Calculated properties

crystal & symmetry & system & method & shortest distance from B to the nearest B [Å] & shortest distance from B to the nearest Ir [Å] & shortest distance from Ir to the nearest Ir [Å] \\
\hline
Ir & Fm-3m & randomly placed interstitial B atoms, 5.8 per 100 lattice sites & PBEsol & 2.67 & 2.00 & 2.57 \\